DFT results

- Cr1 F6 Rb1 (R-3, rhombohedral): PET-OMat-S (machine-learned potential) lowest optical phonon frequency at Γ (imaginary shown as negative) 60.47 cm⁻¹